{"compound": "NiAlO2(OH)", "space_group": "Cmc21", "method": "r²SCAN+U", "net magnetization [Bohr magnetons per atom]": 0.00}
{"compound": "Sr2MgP2", "space_group": "Pnma", "method": "DFT-r2SCAN", "net magnetization [Bohr magnetons per atom]": 0.00}
{"compound": "TiMnRh4Al2", "space_group": "P4/mmm", "method": "r²SCAN+rVV10", "net magnetization [Bohr magnetons per atom]": 0.60}
{"compound": "Li2Ni3Al7", "space_group": "P-3m1", "method": "DFT-PBE", "net magnetization [Bohr magnetons per atom]": 0.00}
{"compound": "ScO(OH)", "space_group": "Pmn21", "method": "r²SCAN0", "net magnetization [Bohr magnetons per atom]": 0.00}
{"compound": "Rb2PtCl4", "space_group": "P4/mmm", "method": "r²SCAN+rVV10", "net magnetization [Bohr magnetons per atom]": 0.00}
{"compound": "Cs4SiSe4", "space_group": "I-42m", "method": "DFT-PBE", "net magnetization [Bohr magnetons per atom]": 0.00}
{"compound": "Cr3F8", "space_group": "P-1", "method": "r²SCAN+U", "net magnetization [Bohr magnetons per atom]": 0.36}
{"compound": "NaBaBiF6", "space_group": "P3", "method": "DFT-HSE06", "net magnetization [Bohr magnetons per atom]": 0.00}
{"compound": "K2LiFeCl6", "space_group": "I4/mcm", "method": "r²SCAN+U+rVV10", "net magnetization [Bohr magnetons per atom]": 0.00}
{"compound": "K2ZnGeO4", "space_group": "I-4", "method": "r²SCANh", "net magnetization [Bohr magnetons per atom]": 0.00}
{"compound": "CsMnCr(CN)6", "space_group": "F-43m", "method": "DFT-r2SCAN", "net magnetization [Bohr magnetons per atom]": 0.13}
{"compound": "NbSe2", "space_group": "P-6m2", "method": "vdW-DF-cx", "net magnetization [Bohr magnetons per atom]": 0.00}
{"compound": "Ce3Si5", "space_group": "P-62m", "method": "DFT-r2SCAN", "remark": "the magnetic order is undecided", "net magnetization [Bohr magnetons per atom]": 0.38}
{"compound": "Pb2FeVO6", "space_group": "Amm2", "method": "r²SCAN+U", "net magnetization [Bohr magnetons per atom]": 0.00}
{"compound": "RbAuS3", "space_group": "C2/m", "method": "r²SCAN+rVV10", "net magnetization [Bohr magnetons per atom]": 0.00}
{"compound": "Ag3AsO4", "space_group": "R3c", "method": "DFT-HSE06", "net magnetization [Bohr magnetons per atom]": 0.00}
{"compound": "Ca3Fe4TiO12", "space_group": "Cm", "method": "DFT-r2SCAN", "remark": "the magnetic order is undecided", "net magnetization [Bohr magnetons per atom]": 0.00}
{"compound": "TiMnIrPt", "space_group": "F-43m", "method": "r²SCAN+rVV10", "net magnetization [Bohr magnetons per atom]": 1.26}
{"compound": "Hg6Ge3S11", "space_group": "P1", "method": "DFT-r2SCAN", "net magnetization [Bohr magnetons per atom]": 0.00}
{"compound": "Mn2ReN3", "space_group": "P63/mmc", "method": "DFT-r2SCAN", "net magnetization [Bohr magnetons per atom]": 0.00}
{"compound": "MnNiBi", "space_group": "F-43m", "method": "DFT-r2SCAN", "net magnetization [Bohr magnetons per atom]": 1.39}
{"compound": "ordered Sr1.25Ca0.75Si", "space_group": "Pm", "method": "DFT-r2SCAN", "net magnetization [Bohr magnetons per atom]": 0.00}
{"compound": "AgTcF7", "space_group": "P-1", "method": "r²SCAN+rVV10", "net magnetization [Bohr magnetons per atom]": 0.00}
{"compound": "GdClF", "space_group": "R3m", "method": "r²SCAN+rVV10", "net magnetization [Bohr magnetons per atom]": 0.00}
{"compound": "Hf5Pd4Au2Sn6", "space_group": "Cm", "method": "DFT-r2SCAN", "net magnetization [Bohr magnetons per atom]": 0.00}
{"compound": "VMn2Sb3", "space_group": "P63/mmc", "method": "DFT-r2SCAN", "net magnetization [Bohr magnetons per atom]": 0.79}
{"compound": "Cs2Se2", "space_group": "Immm", "method": "r²SCAN+rVV10", "net magnetization [Bohr magnetons per atom]": 0.00}
{"compound": "MoSBr", "space_group": "F-43m", "method": "optB86b-vdW", "net magnetization [Bohr magnetons per atom]": 0.00}
{"compound": "La5As3Te", "space_group": "P63/mcm", "method": "DFT-r2SCAN", "net magnetization [Bohr magnetons per atom]": 0.27}
{"compound": "Ce2Ni2Al", "space_group": "P4/mbm", "method": "DFT-r2SCAN", "net magnetization [Bohr magnetons per atom]": 0.00}
{"compound": "Co4As9Te3", "space_group": "R3", "method": "DFT-PBE", "net magnetization [Bohr magnetons per atom]": 0.00}